Computed values

TaW7 [P-4m2], Zr substituting for Ta, 1 in 4
functional: r²SCAN+SOC
remark: doubtful: it includes the strain energy of another functional's geometry
substitution energy: 0.9 eV

D022 Al3V [I4/mmm], Ta-for-Al substitution (site 2 of 2), sublattice concentration 1/27
functional: HSE06
substitution energy: 1.6 eV

monoclinic In11Sr3 [C2/m], La-for-Sr substitution (12-fold site), sublattice concentration 1/6
functional: MACE-MPA-0 (machine-learned potential)
substitution energy: 0.0 eV

chalcopyrite CuGaTe2 [I-42d], Li substituting for Ga, 1 in 8
functional: LDA
remark: doubtful: it includes the strain energy of another functional's geometry
substitution energy: -0.2 eV

hexagonal Ir3Ru3W2 [P-6m2], Hf-for-W substitution (site 1 of 2), sublattice concentration 1/6
functional: r²SCAN
remark: doubtful
substitution energy: -0.8 eV

rhombohedral Ru2BiScO6 [R3], Al-for-Sc substitution, sublattice concentration 1/4
functional: r²SCAN
substitution energy: 2.3 eV

hexagonal Sn3Y5 [P6_3/mcm], Sr-for-Y substitution (15-fold site), sublattice concentration 1/20
functional: PBEsol
substitution energy: 0.7 eV

rhombohedral SnGe11 [R3], As-for-Ge substitution (site 2 of 7), sublattice concentration 1/44
functional: r²SCAN
substitution energy: 0.6 eV

beta-GaAgO2, Cd-for-Ga substitution, sublattice concentration 1/8
functional: r²SCAN
substitution energy: 3.8 eV

tetragonal Al4PdIr3La2 [P-4m2], Pt-for-Pd substitution, sublattice concentration 1/4
functional: optB88-vdW
remark: doubtful: it includes the strain energy of another functional's geometry
substitution energy: -0.5 eV

SrSnO3 [Imma], Ge substituting for Sn, 1 in 6
functional: AM05
remark: doubtful: it includes the strain energy of another functional's geometry
substitution energy: 0.4 eV

5H-CaAlSi [P-6m2], Cd substituting for Ca (site 3 of 3), 1 in 15
functional: HSE06
remark: doubtful
substitution energy: 2.2 eV

hexagonal YbCsS2 [P6_3/mmc], Se-for-S substitution, sublattice concentration 1/16
functional: MACE-MPA-0 (machine-learned potential)
substitution energy: 0.0 eV

monoclinic AgAu3La4 [Pm], Cd-for-Ag substitution, sublattice concentration 1/4
functional: HSE06
substitution energy: 0.1 eV

tetragonal LaMg3Ca2 [P4/mmm], Sr-for-La substitution, sublattice concentration 1/4
functional: r²SCAN+SOC
substitution energy: 0.2 eV

trigonal Zr3S2Se4 [P3m1], N-for-Se substitution (site 4 of 4), sublattice concentration 1/16
functional: HSE06+D3(BJ)
remark: doubtful: it includes the strain energy of another functional's geometry
substitution energy: 1.8 eV

orthorhombic SiSe2 [Ibam], W-for-Si substitution, sublattice concentration 1/16
functional: HSE06+D3(BJ)
remark: doubtful: it includes the strain energy of another functional's geometry
substitution energy: 2.8 eV

M-type GdTaO4 [C2/c], Au substituting for Ta, 1 in 4
functional: MACE-MPA-0 (machine-learned potential)
substitution energy: 12.4 eV

monoclinic MoTaS3Te [P2/m], W-for-Mo substitution, sublattice concentration 1/4
functional: r²SCAN+D3(BJ)
substitution energy: 0.3 eV

L12 Rh3Ti, Pd-for-Rh substitution, sublattice concentration 1/24
functional: r²SCAN+SOC
substitution energy: 0.1 eV

GaAl2P2Sb [Imm2], Bi substituting for Sb, 1 in 5
functional: HSE06
remark: doubtful: it includes the strain energy of another functional's geometry
substitution energy: 0.7 eV

CaHfCu4Al2 [P-6m2], Mo substituting for Hf, 1 in 4
functional: PBEsol
substitution energy: 1.7 eV

InNbO4 [P2/c], Re substituting for Nb, 1 in 4
functional: r²SCAN+D3(BJ)-ATM
substitution energy: 5.1 eV

L21 Co2MnSi, As-for-Si substitution, sublattice concentration 1/8
functional: HSE06
remark: doubtful: it includes the strain energy of another functional's geometry
substitution energy: 0.5 eV

V5RuGa2 [P-4m2], Fe substituting for V (site 1 of 2), 1 in 20
functional: vdW-DF2
substitution energy: 0.2 eV

orthorhombic PtSi [Pnma], W-for-Pt substitution, sublattice concentration 1/16
functional: r²SCAN
substitution energy: 1.3 eV

orthorhombic ordered In0.75Ga0.25As [Pmm2], Al-for-In substitution (site 2 of 2), sublattice concentration 1/12
functional: optB88-vdW
remark: doubtful: it includes the strain energy of another functional's geometry
substitution energy: -0.7 eV

Co2AlSi2 [P-3m1], Pt substituting for Al, 1 in 6
functional: HSE06
remark: doubtful: it includes the strain energy of another functional's geometry
substitution energy: 1.9 eV

Cd7S6Se [P1], Zn substituting for Cd (site 4 of 7), 1 in 14
functional: LDA
remark: doubtful: it includes the strain energy of another functional's geometry
substitution energy: -0.3 eV

tetragonal MgGeN2 [I-42d], As-for-N substitution, sublattice concentration 1/20
functional: AM05
remark: doubtful: it includes the strain energy of another functional's geometry
substitution energy: 2.8 eV

tetragonal La5CSe4 [I4], P-for-Se substitution, sublattice concentration 1/12
functional: PBEsol
substitution energy: 0.8 eV

cubic Ni4PdSc [F-43m], Zr-for-Sc substitution, sublattice concentration 1/4
functional: revTPSS
remark: doubtful: it includes the strain energy of another functional's geometry
substitution energy: -0.5 eV